Formula & Symmetry & Case & Theory & Result \\
\hline
tetragonal SrLa$_2$Cu & No. 99 & - & r²SCAN & in-plane ρλ product 17.74 10⁻¹⁶ Ω m²; bulk resistivity × MFP, c direction 26.56 10⁻¹⁶ Ω m² \\
tetragonal WNi$_2$Al & No. 123 & - & r2SCAN+rVV10 & in-plane ρλ product 5.702 10⁻¹⁶ Ω m²; bulk resistivity × MFP, c direction 9.771 10⁻¹⁶ Ω m² \\
rhombohedral Sc$_2$AsTe & No. 160 & - & PBEsol & in-plane ρλ product 15.81 10⁻¹⁶ Ω m²; bulk resistivity × MFP, c direction 65.17 10⁻¹⁶ Ω m² \\
tetragonal TaZrWMo & No. 99 & - & r²SCAN & in-plane ρλ product 5.244 10⁻¹⁶ Ω m²; bulk resistivity × MFP, c direction 5.938 10⁻¹⁶ Ω m² \\
HfNbGe2 & R-3m & - & r²SCAN & in-plane ρλ product 14.80 10⁻¹⁶ Ω m² \\
tetragonal Au$_2$InSn & No. 119 & - & r²SCAN & in-plane ρλ product 10.67 10⁻¹⁶ Ω m²; bulk resistivity × MFP, c direction 10.66 10⁻¹⁶ Ω m² \\
Cu3Sn & I4/mmm & on the lattice of Cu3Ge & r²SCAN & in-plane ρλ product 8.959 10⁻¹⁶ Ω m² \\
EuGe2-type BaSi$_2$ & - & - & PBEsol & in-plane ρλ product 19.14 10⁻¹⁶ Ω m²; bulk resistivity × MFP, c direction 25.99 10⁻¹⁶ Ω m² \\
rhombohedral Sc$_2$AuAl$_3$ & No. 166 & - & PBEsol & in-plane ρλ product 11.93 10⁻¹⁶ Ω m²; bulk resistivity × MFP, c direction 8.269 10⁻¹⁶ Ω m²; Poisson's ratio ν$_H$ in the Hill approximation 0.238; longitudinal wave velocity of the polycrystalline aggregate 5.830 km s⁻¹; polycrystalline transverse sound velocity 3.421 km s⁻¹; θ$_D$ from elastic constants 433.8 K \\
hexagonal Ti$_2$RuNiAl$_2$ & No. 187 & - & PBEsol & in-plane ρλ product 12.60 10⁻¹⁶ Ω m²; bulk resistivity × MFP, c direction 9.427 10⁻¹⁶ Ω m²; Poisson's ratio ν$_H$ in the Hill approximation 0.362; longitudinal wave velocity of the polycrystalline aggregate 6.098 km s⁻¹; polycrystalline transverse sound velocity 2.836 km s⁻¹; θ$_D$ from elastic constants 394.0 K \\
rhombohedral TiTaC & No. 160 & - & mBEEF & in-plane ρλ product 11.81 10⁻¹⁶ Ω m²; bulk resistivity × MFP, c direction 7.855 10⁻¹⁶ Ω m² \\
TiZrIn & I4mm & on the lattice of ScZrIn & r²SCAN & in-plane ρλ product 14.69 10⁻¹⁶ Ω m²; bulk resistivity × MFP, c direction 27.72 10⁻¹⁶ Ω m² \\
tetragonal CaZn$_2$In & No. 123 & - & PBEsol & in-plane ρλ product 9.319 10⁻¹⁶ Ω m²; bulk resistivity × MFP, c direction 6.921 10⁻¹⁶ Ω m²; Poisson's ratio ν$_H$ in the Hill approximation 0.262; longitudinal wave velocity of the polycrystalline aggregate 3.862 km s⁻¹; polycrystalline transverse sound velocity 2.194 km s⁻¹; θ$_D$ from elastic constants 264.0 K \\
RhCu2In & I-4m2 & - & r²SCAN & in-plane ρλ product 14.11 10⁻¹⁶ Ω m²; bulk resistivity × MFP, c direction 6.872 10⁻¹⁶ Ω m² \\
tetragonal Au$_2$AgGa & No. 123 & on the lattice of Pd2AgGa & PBEsol & in-plane ρλ product 7.864 10⁻¹⁶ Ω m²; bulk resistivity × MFP, c direction 9.249 10⁻¹⁶ Ω m² \\
rhombohedral LaAuGa$_2$ & No. 166 & - & vdW-DF2 & in-plane ρλ product 14.62 10⁻¹⁶ Ω m²; bulk resistivity × MFP, c direction 21.94 10⁻¹⁶ Ω m² \\
tetragonal TiAu$_2$ & No. 129 & - & PBEsol & in-plane ρλ product 11.21 10⁻¹⁶ Ω m²; bulk resistivity × MFP, c direction 37.16 10⁻¹⁶ Ω m²; Poisson's ratio ν$_H$ in the Hill approximation 0.361 \\
tetragonal LaTiN$_2$ & No. 123 & on the lattice of LaMoN2 & r²SCAN & in-plane ρλ product 36.20 10⁻¹⁶ Ω m²; bulk resistivity × MFP, c direction 12.47 10⁻¹⁶ Ω m² \\
trigonal CoPdSn$_2$ & No. 164 & on the lattice of CoCuSn2 & r²SCAN & in-plane ρλ product 7.354 10⁻¹⁶ Ω m²; bulk resistivity × MFP, c direction 17.53 10⁻¹⁶ Ω m² \\
tetragonal CaHfCu$_2$ & No. 123 & - & r²SCAN & in-plane ρλ product 10.30 10⁻¹⁶ Ω m²; bulk resistivity × MFP, c direction 33.11 10⁻¹⁶ Ω m² \\
tetragonal Ba$_2$SrIn & No. 123 & - & r²SCAN & in-plane ρλ product 27.08 10⁻¹⁶ Ω m²; bulk resistivity × MFP, c direction 52.67 10⁻¹⁶ Ω m² \\
BaCaMg2In2 & P-3m1 & - & PBEsol & in-plane ρλ product 23.05 10⁻¹⁶ Ω m²; bulk resistivity × MFP, c direction 25.97 10⁻¹⁶ Ω m²; Poisson's ratio ν$_H$ in the Hill approximation 0.218; longitudinal wave velocity of the polycrystalline aggregate 3.841 km s⁻¹; polycrystalline transverse sound velocity 2.308 km s⁻¹; θ$_D$ from elastic constants 244.3 K \\
tetragonal WRu$_2$Cu & No. 123 & - & r²SCAN & in-plane ρλ product 4.796 10⁻¹⁶ Ω m²; bulk resistivity × MFP, c direction 8.456 10⁻¹⁶ Ω m² \\
hexagonal Lu & No. 194 & - & r²SCAN & in-plane ρλ product 15.44 10⁻¹⁶ Ω m²; bulk resistivity × MFP, c direction 5.933 10⁻¹⁶ Ω m² \\